Relaxed structures from a DFT study of W on Si's site at the Si core of the 90° Shockley partial in SiC (F-43m)

They can include metastable forms and reference structures, such as a clean host or a free molecule. Learned potentials proposed many of the starting structures, and made any amorphous part.

The defect in the dipole's cell (C288Si287W, charge +1, net moment 1 μB), relaxed in r2SCAN:
576
Lattice="15.0888 -15.1411 0.0158 16.9147 15.1411 -0.0209 0 0 12.3218" pbc="T T T"
C 12.054 -10.414 0.011
Si 13.836 -9.779 0.01
C 8.442 -7.883 0.016
C 13.823 -7.882 0.007
Si 15.609 -7.255 0.006
C 15.645 -5.363 0.005
C 20.927 -5.383 0.006
Si 22.7 -4.787 0.022
Si 6.592 -4.698 0.007
Si 17.435 -4.735 0.003
C 22.753 -2.902 0.024
C 27.842 -2.917 0.007
C 6.51 -2.802 0.001
C 17.542 -2.845 0
Si 2.853 -2.198 0.004
C 2.61 -0.31 0.03
C 14.307 -0.311 0
Si 0.803 0.322 0.003
Si 6.042 0.365 0.013
C 16.285 2.213 -0.003
C 27.268 2.158 0.005
Si 18.086 2.843 -0.006
Si 29.042 2.829 -0.006
Si 12.832 2.903 -0.002
C 18.155 4.733 0
C 23.55 4.681 0.028
C 12.868 4.765 0.005
Si 25.351 5.327 0.004
Si 14.632 5.379 0.002
Si 19.951 5.353 0.004
C 9.339 7.242 -0.004
C 14.634 7.255 0.005
C 19.965 7.252 0.002
Si 11.103 7.853 0.019
Si 16.398 7.887 -0.001
Si 21.752 7.884 0.006
C 11.079 9.715 0.047
C 16.357 9.773 -0.005
C 21.726 9.789 -0.003
Si 12.824 10.355 0.005
Si 18.119 10.407 -0.009
C 18.017 12.296 -0.018
Si 14.465 12.907 -0.018
Si 10.938 0.503 0.129
Si 23.546 2.754 0.065
Si 24.522 -2.325 0.17
C 25.056 -0.5 0.606
Si 8.831 0.535 1.134
C 26.589 -0.494 1.316
C 9.422 -2.712 1.381
C 13.051 -12.935 1.546
Si 14.812 -12.296 1.55
C 14.737 -10.406 1.549
C 20.031 -10.371 1.531
Si 16.505 -9.772 1.547
C 11.129 -7.884 1.547
C 16.491 -7.885 1.545
C 21.775 -7.883 1.537
Si 12.931 -7.254 1.548
Si 18.262 -7.252 1.544
Si 23.545 -7.293 1.55
C 18.292 -5.37 1.543
C 7.543 -5.302 1.547
C 12.966 -5.349 1.548
Si 20.068 -4.754 1.545
Si 9.362 -4.685 1.515
Si 14.776 -4.729 1.546
C 20.151 -2.87 1.54
C 3.793 -2.823 1.547
C 14.885 -2.835 1.547
Si 5.555 -2.154 1.55
Si 16.706 -2.203 1.539
Si 11.391 -2.13 1.525
C 22.174 -0.383 1.489
C 16.944 -0.317 1.526
Si 18.769 0.311 1.498
Si 30.169 0.312 1.511
C 3.26 2.227 1.533
C 13.658 2.226 1.54
C 18.965 2.199 1.528
C 8.455 2.327 1.46
Si 20.799 2.802 1.533
Si 4.981 2.902 1.516
Si 15.437 2.854 1.539
Si 10.211 2.959 1.523
C 15.498 4.739 1.542
C 20.847 4.707 1.543
C 26.244 4.666 1.539
C 10.222 4.8 1.537
Si 6.696 5.403 1.507
Si 11.993 5.386 1.544
Si 17.277 5.368 1.54
C 22.664 7.249 1.55
C 17.288 7.258 1.541
Si 13.747 7.875 1.547
Si 19.066 7.886 1.54
C 13.71 9.75 1.548
C 19.031 9.782 1.535
Si 15.457 10.395 1.536
Si 20.805 10.42 1.533
C 15.364 12.28 1.523
Si 17.099 12.93 1.522
C 16.883 14.821 1.518
Si 11.131 -9.806 1.552
Si 7.541 -7.242 1.557
C 23.541 -5.446 1.559
Si 25.29 -4.838 1.625
Si 21.926 -2.273 1.554
Si 26.963 -2.33 1.555
C 5.33 -0.267 1.608
C 11.785 -0.286 1.583
Si 3.469 0.343 1.562
Si 13.531 0.339 1.555
Si 26.269 2.725 1.552
Si 22.654 5.323 1.567
C 11.988 7.245 1.556
C 25.261 -2.996 1.715
C 24.385 2.107 1.656
Si 23.921 0.231 1.869
C 9.192 -0.2 2.893
W 8.512 -2.082 3.032
C 29.275 -0.336 3.011
Si 21.345 0.267 3.019
Si 27.399 0.264 2.963
Si 7.579 2.95 3.01
C 7.58 4.8 3.041
C 15.713 -12.927 3.089
Si 17.462 -12.287 3.092
C 12.05 -10.421 3.089
C 17.394 -10.403 3.086
Si 13.834 -9.783 3.087
Si 19.148 -9.761 3.08
C 8.441 -7.885 3.097
C 13.823 -7.886 3.086
C 19.131 -7.89 3.082
Si 15.609 -7.257 3.085
Si 20.895 -7.274 3.08
Si 10.237 -7.24 3.085
C 15.646 -5.366 3.084
C 20.903 -5.418 3.085
C 10.258 -5.298 3.073
Si 22.669 -4.846 3.092
Si 6.618 -4.689 3.095
Si 12.088 -4.705 3.088
Si 17.434 -4.736 3.083
C 22.676 -3.021 3.089
C 27.845 -2.904 3.102
C 12.173 -2.801 3.098
C 17.538 -2.848 3.08
C 6.523 -2.736 3.095
Si 2.846 -2.201 3.089
Si 14.045 -2.186 3.092
Si 19.33 -2.224 3.077
C 2.619 -0.31 3.087
C 14.31 -0.304 3.112
C 19.551 -0.336 3.056
Si 0.816 0.323 3.07
Si 16.119 0.327 3.086
Si 10.942 0.396 3.09
C 16.292 2.213 3.078
C 21.661 2.156 3.096
C 27.243 2.163 3.065
C 5.828 2.339 3.066
C 11.041 2.265 3.059
Si 18.093 2.84 3.073
Si 29.031 2.818 3.06
Si 12.812 2.873 3.076
C 12.854 4.745 3.083
C 18.159 4.733 3.078
C 23.546 4.68 3.129
Si 25.352 5.323 3.087
Si 9.343 5.402 3.073
Si 14.625 5.369 3.082
Si 19.955 5.352 3.083
C 14.629 7.247 3.085
C 9.337 7.253 3.082
C 19.969 7.256 3.08
Si 11.106 7.849 3.102
Si 16.394 7.883 3.081
Si 21.759 7.887 3.086
C 11.088 9.699 3.129
C 16.354 9.769 3.077
C 21.738 9.805 3.077
Si 12.823 10.358 3.094
Si 18.115 10.403 3.074
C 18.013 12.293 3.064
Si 14.46 12.916 3.056
Si 6.016 0.486 3.206
Si 23.534 2.754 3.186
Si 24.356 -2.349 3.267
C 23.845 -0.515 3.732
Si 8.111 0.513 4.254
C 22.307 -0.503 4.405
C 26.733 -0.381 4.548
C 8.444 2.321 4.544
C 13.037 -12.938 4.622
Si 14.806 -12.301 4.627
C 14.733 -10.409 4.628
C 20.03 -10.368 4.628
Si 11.149 -9.784 4.63
Si 16.503 -9.775 4.627
C 11.139 -7.873 4.625
C 16.488 -7.888 4.626
C 21.777 -7.882 4.62
Si 18.259 -7.256 4.622
Si 23.546 -7.283 4.637
Si 7.541 -7.244 4.64
Si 12.936 -7.25 4.626
C 18.287 -5.377 4.624
C 23.543 -5.43 4.645
C 7.546 -5.307 4.636
C 12.971 -5.35 4.623
Si 20.061 -4.768 4.623
Si 9.367 -4.693 4.63
Si 14.78 -4.73 4.625
C 20.137 -2.894 4.621
C 3.774 -2.841 4.632
C 14.891 -2.84 4.626
Si 21.908 -2.33 4.612
Si 26.957 -2.273 4.632
Si 5.518 -2.155 4.646
Si 16.708 -2.203 4.622
C 16.947 -0.318 4.622
Si 3.414 0.335 4.644
Si 18.75 0.315 4.603
Si 30.149 0.309 4.57
C 3.254 2.227 4.62
C 13.646 2.227 4.622
C 18.953 2.204 4.617
Si 20.779 2.817 4.622
Si 26.339 2.805 4.637
Si 4.978 2.907 4.617
Si 10.204 2.909 4.599
Si 15.433 2.851 4.618
C 15.496 4.736 4.622
C 20.84 4.718 4.628
C 26.279 4.711 4.622
C 10.217 4.77 4.608
Si 6.698 5.4 4.592
Si 11.987 5.375 4.626
Si 17.277 5.364 4.62
C 11.986 7.237 4.638
C 17.286 7.254 4.62
C 22.662 7.255 4.631
Si 13.746 7.868 4.627
Si 19.064 7.881 4.621
C 13.712 9.741 4.628
C 19.026 9.775 4.614
Si 15.457 10.396 4.616
Si 20.799 10.411 4.618
C 15.363 12.285 4.602
Si 17.1 12.931 4.603
C 16.885 14.824 4.584
Si 25.299 -4.827 4.684
C 25.276 -2.975 4.74
C 9.428 -2.734 4.69
Si 11.344 -2.136 4.659
C 5.166 -0.288 4.677
C 11.598 -0.259 4.697
Si 13.463 0.349 4.652
C 24.558 2.141 4.741
Si 22.647 5.335 4.65
Si 24.988 0.257 4.954
C 7.825 -0.277 5.97
Si 21.518 0.258 6.049
Si 8.294 -2.124 6.144
C 19.639 -0.339 6.103
C 29.358 -0.339 6.126
Si 27.565 0.263 6.082
C 21.693 2.156 6.138
C 5.874 2.254 6.142
Si 7.588 2.935 6.102
C 7.579 4.788 6.125
Si 9.344 5.389 6.147
C 18.017 12.296 6.149
Si 14.465 12.907 6.144
C 15.707 -12.927 6.17
Si 17.456 -12.285 6.171
C 12.054 -10.414 6.172
C 17.394 -10.399 6.167
Si 13.836 -9.779 6.17
Si 19.147 -9.744 6.161
C 8.442 -7.884 6.18
C 13.823 -7.882 6.168
C 19.137 -7.872 6.162
Si 15.609 -7.255 6.167
Si 20.906 -7.255 6.161
Si 10.241 -7.249 6.168
C 15.645 -5.364 6.167
C 20.927 -5.383 6.166
C 10.272 -5.332 6.159
Si 22.7 -4.787 6.183
Si 6.592 -4.7 6.176
Si 12.094 -4.717 6.165
Si 17.435 -4.735 6.164
C 22.753 -2.902 6.185
C 27.841 -2.917 6.168
C 6.509 -2.805 6.169
C 12.205 -2.821 6.168
C 17.542 -2.846 6.162
Si 2.853 -2.198 6.179
Si 14.049 -2.194 6.167
Si 19.342 -2.222 6.153
C 2.613 -0.309 6.191
C 14.305 -0.312 6.168
Si 0.805 0.322 6.164
Si 16.105 0.325 6.154
Si 6.044 0.364 6.18
C 16.284 2.212 6.16
C 27.267 2.158 6.166
C 11.076 2.349 6.153
Si 18.086 2.843 6.156
Si 23.546 2.754 6.227
Si 29.042 2.829 6.155
Si 12.831 2.903 6.162
C 18.155 4.733 6.162
C 23.55 4.681 6.19
C 12.869 4.766 6.166
Si 25.351 5.326 6.167
Si 14.632 5.379 6.164
Si 19.951 5.353 6.166
C 9.339 7.242 6.157
C 14.634 7.255 6.167
C 19.965 7.252 6.163
Si 11.103 7.853 6.18
Si 16.398 7.887 6.161
Si 21.752 7.883 6.169
C 11.079 9.714 6.208
C 16.357 9.773 6.157
C 21.726 9.787 6.157
Si 12.824 10.355 6.167
Si 18.118 10.407 6.155
Si 24.522 -2.325 6.331
Si 10.923 0.508 6.302
C 25.056 -0.501 6.767
Si 8.819 0.515 7.331
C 26.589 -0.494 7.477
C 9.406 -2.735 7.62
C 8.451 2.323 7.626
C 13.051 -12.935 7.707
Si 14.812 -12.295 7.711
C 14.737 -10.405 7.709
C 20.031 -10.368 7.69
Si 11.131 -9.807 7.714
Si 16.505 -9.772 7.708
C 11.13 -7.887 7.71
C 16.491 -7.885 7.706
C 21.775 -7.883 7.697
Si 12.93 -7.255 7.71
Si 18.262 -7.252 7.704
Si 23.545 -7.293 7.711
Si 7.542 -7.235 7.721
C 12.966 -5.351 7.71
C 18.293 -5.371 7.704
C 23.541 -5.446 7.72
C 7.546 -5.297 7.709
Si 20.068 -4.755 7.706
Si 9.362 -4.665 7.675
Si 14.775 -4.73 7.708
C 20.151 -2.871 7.701
C 3.814 -2.814 7.718
C 14.884 -2.837 7.711
Si 21.926 -2.273 7.715
Si 26.962 -2.33 7.716
Si 16.704 -2.204 7.701
Si 5.594 -2.144 7.734
Si 11.342 -2.146 7.692
C 22.174 -0.383 7.65
C 16.943 -0.318 7.688
Si 3.473 0.345 7.724
Si 13.508 0.332 7.721
Si 18.769 0.311 7.66
Si 30.17 0.312 7.672
C 3.259 2.228 7.693
C 13.651 2.221 7.702
C 18.965 2.199 7.69
Si 26.269 2.725 7.713
Si 20.799 2.803 7.695
Si 4.98 2.905 7.676
Si 15.431 2.852 7.702
Si 10.204 2.953 7.685
C 15.497 4.737 7.703
C 20.848 4.709 7.704
C 26.244 4.666 7.701
C 10.221 4.797 7.699
Si 22.654 5.326 7.729
Si 6.696 5.403 7.667
Si 11.991 5.384 7.705
Si 17.276 5.368 7.702
C 11.988 7.244 7.717
C 17.289 7.259 7.702
C 22.666 7.252 7.711
Si 13.746 7.874 7.708
Si 19.068 7.889 7.702
C 13.71 9.749 7.71
C 19.036 9.786 7.697
Si 15.457 10.395 7.698
Si 20.813 10.429 7.697
C 15.364 12.28 7.686
Si 17.099 12.93 7.686
C 16.884 14.821 7.679
Si 25.29 -4.838 7.786
C 5.332 -0.258 7.773
C 11.761 -0.297 7.75
C 24.386 2.107 7.818
C 25.261 -2.996 7.876
Si 23.922 0.231 8.03
C 9.094 -0.274 9.055
Si 27.4 0.264 9.124
C 15.713 -12.926 9.249
C 17.394 -10.403 9.247
Si 13.834 -9.783 9.249
Si 19.149 -9.761 9.241
C 13.823 -7.886 9.248
C 19.131 -7.889 9.243
Si 15.609 -7.257 9.246
Si 20.895 -7.274 9.24
Si 10.235 -7.233 9.246
C 15.646 -5.367 9.246
C 20.903 -5.418 9.245
C 10.256 -5.302 9.234
Si 12.081 -4.704 9.249
Si 17.434 -4.737 9.244
C 17.539 -2.849 9.241
Si 2.855 -2.198 9.249
Si 19.33 -2.224 9.238
Si 8.593 -2.099 9.181
C 2.619 -0.307 9.247
C 19.552 -0.336 9.217
C 29.275 -0.336 9.171
Si 0.817 0.323 9.231
Si 16.113 0.325 9.246
Si 21.345 0.268 9.18
C 11.018 2.239 9.22
C 16.289 2.212 9.239
C 27.243 2.163 9.226
C 5.822 2.352 9.227
Si 18.092 2.841 9.234
Si 29.031 2.818 9.222
Si 12.794 2.858 9.236
Si 7.577 2.954 9.173
C 12.847 4.736 9.244
C 18.161 4.735 9.239
C 7.579 4.804 9.201
Si 25.352 5.326 9.248
Si 9.343 5.402 9.234
Si 14.62 5.364 9.243
Si 19.957 5.357 9.243
C 14.627 7.244 9.246
C 9.337 7.253 9.243
C 19.976 7.264 9.241
Si 16.394 7.882 9.242
Si 21.769 7.903 9.246
C 16.356 9.769 9.238
C 21.758 9.829 9.237
Si 18.118 10.405 9.235
C 18.017 12.295 9.225
Si 14.459 12.916 9.217
Si 17.462 -12.286 9.252
C 12.05 -10.421 9.251
C 8.441 -7.883 9.258
Si 22.669 -4.846 9.253
Si 6.646 -4.639 9.254
C 22.676 -3.021 9.25
C 27.844 -2.904 9.263
C 12.166 -2.805 9.257
C 6.639 -2.668 9.252
Si 14.031 -2.189 9.251
C 14.303 -0.307 9.272
Si 10.869 0.352 9.251
C 21.662 2.156 9.257
Si 23.535 2.755 9.347
C 23.547 4.681 9.29
Si 11.106 7.848 9.263
C 11.088 9.699 9.29
Si 12.823 10.358 9.255
Si 24.356 -2.349 9.428
Si 6.008 0.503 9.374
C 23.845 -0.515 9.893
Si 8.104 0.522 10.402
C 22.307 -0.503 10.566
C 26.733 -0.381 10.709
Si 30.149 0.309 10.731
C 8.439 2.326 10.707
C 16.885 14.824 10.744
C 13.037 -12.938 10.783
Si 14.806 -12.301 10.788
C 14.734 -10.409 10.79
C 20.029 -10.364 10.79
Si 11.149 -9.782 10.791
Si 16.503 -9.775 10.788
C 11.139 -7.871 10.786
C 16.488 -7.888 10.787
C 21.777 -7.88 10.781
Si 18.259 -7.256 10.784
Si 23.546 -7.282 10.798
Si 7.541 -7.235 10.797
Si 12.936 -7.249 10.787
C 18.288 -5.377 10.785
C 23.543 -5.429 10.805
C 7.546 -5.3 10.794
C 12.97 -5.35 10.784
Si 20.062 -4.768 10.784
Si 25.299 -4.826 10.844
Si 9.358 -4.664 10.781
Si 14.778 -4.73 10.785
C 20.137 -2.894 10.782
C 3.796 -2.833 10.782
C 14.89 -2.841 10.783
C 9.398 -2.734 10.768
Si 21.908 -2.33 10.772
Si 26.957 -2.273 10.793
Si 11.299 -2.15 10.807
Si 16.706 -2.204 10.781
Si 5.558 -2.144 10.782
C 5.159 -0.282 10.84
C 16.947 -0.319 10.78
Si 3.412 0.336 10.806
Si 13.449 0.344 10.805
Si 18.75 0.315 10.763
C 3.253 2.228 10.782
C 13.64 2.223 10.781
C 18.953 2.204 10.777
Si 15.429 2.849 10.777
Si 20.779 2.818 10.782
Si 26.339 2.805 10.798
Si 4.975 2.911 10.779
Si 10.196 2.906 10.756
C 15.494 4.735 10.782
C 20.841 4.72 10.788
C 26.279 4.711 10.783
C 10.216 4.768 10.769
Si 22.648 5.338 10.81
Si 6.697 5.403 10.753
Si 11.985 5.373 10.786
Si 17.276 5.365 10.78
C 11.986 7.236 10.799
C 17.288 7.255 10.781
C 22.663 7.259 10.791
Si 13.746 7.868 10.787
Si 19.067 7.885 10.781
C 13.712 9.741 10.788
C 19.032 9.779 10.775
Si 15.457 10.396 10.776
Si 20.807 10.42 10.774
C 15.362 12.285 10.762
Si 17.099 12.931 10.761
C 25.276 -2.975 10.901
C 11.582 -0.269 10.852
C 24.558 2.141 10.902
Si 24.988 0.257 11.115
C 7.823 -0.27 12.119
Si 8.291 -2.116 12.202
Si 21.518 0.258 12.209
Si 27.565 0.263 12.242
C 15.707 -12.927 12.331
Si 17.455 -12.285 12.332
C 17.394 -10.399 12.329
Si 19.147 -9.744 12.324
C 19.137 -7.871 12.325
Si 20.906 -7.255 12.322
Si 10.239 -7.245 12.326
C 10.268 -5.322 12.313
Si 12.093 -4.714 12.324
C 12.202 -2.819 12.318
Si 14.05 -2.192 12.321
Si 19.342 -2.222 12.314
C 19.639 -0.339 12.263
C 29.358 -0.339 12.287
Si 16.107 0.326 12.311
C 21.693 2.157 12.299
C 5.874 2.256 12.305
C 11.075 2.347 12.313
Si 7.585 2.941 12.257
C 7.578 4.792 12.287
Si 9.344 5.391 12.307
